Computed values

Mn at the symmetric Σ5 (310)[001] tilt GB in Mo (bcc), on Mo sites, solute coverage 1.27 atoms/nm² by r²SCAN + Landauer transport (remark: this method missed its lab check on pure metals' clean boundaries; the functionals differ widely on the added resistance; what a magnetic solute adds depends strongly on the functional; the functionals differ on the solute's moment; may not be converged) → ΔγGB (specific resistance change from the clean GB) 0.091 fΩ m², area-specific resistance 0.759 fΩ m², mean reflection coefficient for electrons 48.2 %, area-normalised Landauer conductance, G/A 0.6352 ×10¹⁵ S/m²
C segregated to the Σ75 (3 -4 0)/(2 -11 10) asymmetric grain boundary (52.2°) in fcc Cu, lowest-energy decoration found, 2.09 solute atoms per nm² by PBEsol + Landauer transport (remark: the same calculation in r2SCAN missed its lab check on pure metals' clean boundaries; may depend on the cell's size; may not be converged) → ΔγGB (specific resistance change from the clean GB) 0.111 fΩ m², area-specific resistance 0.307 fΩ m², mean reflection coefficient for electrons 26.4 %, area-normalised Landauer conductance, G/A 0.8605 ×10¹⁵ S/m²